First-principles data

compound & system & method & remark & ΔE_seg of the lowest-energy segregation site vs. the most stable bulk Rh site (negative = favourable) [eV] \\
\hline
fcc Rh Σ9 (114)[1-10] symmetrical tilt grain boundary containing Mn & 0.82 solute atoms per nm² & DFT-PBEsol & the same calculation in r2SCAN missed its lab check & -0.07 \\